| Compound | Symmetry | Case | Functional | Remark | Result |
|---|---|---|---|---|---|
| CaGe2O5 | Pbam | - | r2SCANh | - | calculated band gap 4.79 eV |
| TaSn₂ | Fddd, #70 | - | DFT (PBEsol) | - | formation energy -0.08 eV/atom |
| CsCuThTe₃ | Cmcm, #63 | - | r2SCAN+rVV10 | - | bulk modulus 25 GPa |
| Sc₂TiWN₅H | P1, #1 | - | DFT (r2SCAN) | - | bulk modulus 206 GPa |
| Na₂CaGeO₄ | I4̄, #82 | - | hybrid DFT (HSE06) | - | calculated band gap 4.89 eV |
| Ag₂HgSnTe₂S₂(100) surface | C2, #5 | - | r2SCAN+rVV10 | may be polar | surface energy 0.73 J/m2 |
| ScInO₃ | R3c, #161 | Hᵢ | the study of a defect (r2SCAN, against HSE06's band edges) | - | defect's formation energy in mid-gap, under the growth that favours it 0.34 eV |
| Rb₂Cu₃O₄(100) surface | C2/m, #12 | - | r2SCAN+U | - | ionization energy 1.32 eV |
| wurtz-stannite Ag₂CdGeS₄ | - | Pd(Ag) | the study of a defect in DD-RSH-CAM (with r2SCAN+rVV10's lattice and size correction) | - | defect's donor level by DD-RSH-CAM, below the conduction-band bottom 1.89 eV; defect's acceptor level by DD-RSH-CAM, above the valence-band top 2.03 eV; defect's deepest level by DD-RSH-CAM, from the nearer band edge 0.53 eV |
| MgFe₃Ge₂O₈ | R3̄m, #166 | - | r2SCAN+U | - | free energy of adsorbed OH -0.73 eV |
| HfVO3 | R-3 | (10-14) surface | r2SCAN+U | - | surface energy 1.34 J/m2 |
| LiGaZrSn₂Ta₂O₁₃ | C222₁, #20 | Hᵢ | r2SCAN, against HSE06's band edges | - | formation energy of interstitial H⁺ at the valence-band top, from H2 gas -2.77 eV |
| AgMn2Si2Te6 | P-31c | - | DFT (r2SCAN) | - | volume 27.5 Å³/atom |
| V₆WRu(110) surface | I4/mmm, #139 | - | DFT (r2SCAN) | - | surface energy 3.32 J/m2 |
| In₁₃N₈ | R3m, #160 | - | r2SCAN+rVV10 | - | volume 18.3 Å³/atom |
| Hf₂BiH | P4/nmm, #129 | - | r2SCAN+rVV10 | - | formation energy -0.30 eV/atom |